First-principles data

r2SCAN meta-GGA predicts that delafossite AgRhO2 has a net magnetic moment μ of 0.00 μ_B/atom.
r2SCAN meta-GGA predicts that BaAu2Si2 [I4/mmm] has a net magnetic moment μ of 0.00 μ_B/atom.
r2SCAN+D4 predicts that Ga(NH3)I3 [R3] has a net magnetic moment μ of 0.00 μ_B/atom.
r2SCAN meta-GGA predicts that CuAu-ordered CuGaTe2 has a net magnetic moment μ of 0.00 μ_B/atom.